* NbTe4 [P4/mcc, no. 124]: PBEsol energy of formation -0.34 eV per atom
* Ge5Sn [I-4m2, no. 119]: GFN1-xTB (tight binding) volume 25.5 Å³ per atom
* ordered Ba0.5Sr0.5ZrO3 [P4/mmm, no. 123], P = 4.5 GPa: PET-OMat-S+D3(BJ) (machine-learned potential) volume 14.2 Å³ per atom
* Eu3CdO4 [Pm-3m, no. 221]: MACE-MPA-0 (machine-learned potential) shear modulus (Hill average) 55.78 GPa, Young's modulus (Hill average) 140.3 GPa, elastic constant C11 182.4 GPa, elastic constant C12 53.48 GPa, elastic constant C44 50.64 GPa, Poisson's ratio (Hill average) 0.258